## lanthanum oxycarbonate in Cmcm
DFT-r2SCAN results
mean Bader basin volume (La): 18.7 Å³
mean Bader basin volume (C): 3.6 Å³
mean Bader basin volume (O): 14.9 Å³

## Y$_4$Mg$_3$Ru$_2$ in P2/m
DFT-r2SCAN results
mean Bader basin volume (Y): 20.5 Å³
mean Bader basin volume (Mg): 23.4 Å³
mean Bader basin volume (Ru): 36.7 Å³